First-principles data

| crystal | space group | functional | enthalpy of mixing ΔH_mix from the Cm end members Ga3P2Sb and In3P2Sb [meV/atom] |
|---|---|---|---|
| Ga2InP2Sb | Cm | PBEsol | 15.35 |